Computed values

Within transition-state theory on rev-vdW-DF2//r²SCAN+rVV10, the reaction SiCl4(g) → SiCl3* + Cl* (dissociative adsorption) at the two atoms of one dimer (bare Si and bare Si) on otherwise H-covered Si(001)-2×1 (2.36 nm² cell) (remark: r2SCAN+rVV10 missed its lab check on barriers) is found to have a log10 of the rate coefficient in s⁻¹ for crossing the barrier out of the adsorbed state at 800 °C of 10.6 and a log10 of the rate coefficient in s⁻¹ for crossing the barrier out of the adsorbed state at 1000 °C of 10.8.
Within transition-state theory on ωB97M-V//r²SCAN+rVV10 with a CCSD(T) cluster correction, the reaction O-Si(nPr)Cl2* + H2O → O-Si(nPr)Cl(OH)* + HCl (co-reactant's ligand exchange; following O-H* + Si(nPr)Cl3 → O-Si(nPr)Cl2* + HCl; the grafted Si is bonded to one O of the surface) on amorphous SiO2 with 4.1 OH per nm² (1.45 nm² cell) (remark: r2SCAN+rVV10 missed its lab check on barriers; a lower path may exist; one patch of a glass that a learned potential made) is found to have a log10 of the rate coefficient in s⁻¹ for crossing the barrier out of the adsorbed state at 300 °C of 3.7 and a log10 of the rate coefficient in s⁻¹ for crossing the barrier out of the adsorbed state at 400 °C of 4.9.
Within transition-state theory on rev-vdW-DF2//r²SCAN+rVV10, the reaction BH3(g) → BH2* + H* (dissociative adsorption) at two bonded surface atoms (bare Ge and bare Ge) on H/Si(110) surface, H-covered everywhere but the reaction site (1.25 nm² cell) (remark: r2SCAN+rVV10 missed its lab check on barriers) is found to have a log10 of the rate coefficient in s⁻¹ for crossing the barrier out of the adsorbed state at 400 °C of 12.2.